In3GaAlP4As [Cm, #8] | r2SCAN | atomic volume: 23.9 Å3/atom
Sn4S7Se [Pm, #6], neutral Sn vacancy (V(Sn)) (site 3 of 4), 24 atoms per supercell, pure elements as reference | PBE+D3(BJ) | formation energy: 4.21 eV
VSnS3Se [P2_1/m, #11], 2D slab, thickness of 2 layers | PBE+D3(BJ) | cleaving energy: 0.39 J/m^2
GaAlN2, (110)-oriented slab, roughly 8 Å in thickness, a {100} face of the cubic parent, outermost aluminum substituted with boron | PBEsol | density of electronic states g(E) within roughly 0.2 eV on either side of the Fermi level: 0.106 states/eV per atom
wurtzite ZnO, neutral Zn self-interstitial (Zn(i)), Zn-rich limit, 36-atom supercell | PBEsol | formation energy: 3.43 eV
In4Al4As3PBi4 [Imm2] | PBEsol | alloy formation enthalpy from the Pmm2 parent compounds InAlAsBi and InAlPBi: 0.950 meV/atom
C40 VSi2(0001) surface, t_film = 8.4 Å | LDA | calculated energy band gap: 0.00 eV [lab value: bulk VSi2 (P6222): band gap 0 eV (a metal, no gap)]
PbHgTe2 [P3m1, #156], 2D slab, thickness of 2 layers | PET-MAD-S 1.6+D3(BJ) (machine-learned potential) | cleaving energy: 0.24 J/m^2